First-principles data

crystal; space group; functional; sliding energy barrier [meV/Å²]
ZrF; R-3m; r2SCAN+rVV10; 7.69